Calculated properties

formula & space group & case & functional & remark & result \\
\hline
orthorhombic Fe$_5$Pt & Cmmm & - & r2SCAN & - & formation energy -0.16 eV per atom \\
tetragonal Cu$_3$AuAl$_4$ & P4/mmm & on the lattice of Rh3AuAl4 & r2SCAN & - & mean distance to the nearest neighbour 2.603 Å; mean distance from the Cu site to its 8 nearest neighbours 2.579 Å \\
trigonal HfSn$_2$S$_5$Se & P3m1 & - & BEEF-vdW & doubtful: it relaxed to a cell whose proportions differ from the given one's by over 8% & formation energy -0.79 eV per atom \\
trigonal ZrPd$_2$P$_2$ & P$\bar{3}$m1 & - & PET-OMat-S (machine-learned potential) & - & formation energy -0.85 eV per atom \\